First-principles data

We ran r2SCAN+rVV10 on a surface O atom (bonded to Al, and to C of the adsorbate; 2.0 Å below the adsorbate-free surface's top heavy atom) beside reacted CF2 (split into CF (on Al and O) and F (on Al)) on F/a-Al₂O₃ at 7.2 F atoms nm⁻² (coverage 0.90 per nm²) (remark: one small patch, and a learned potential made the glass; the surface is metastable, as it has a lower form; other products may be lower) and found that its oxygen–aluminum bond length is 1.86 Å and its d(O–C_ads) is 1.23 Å.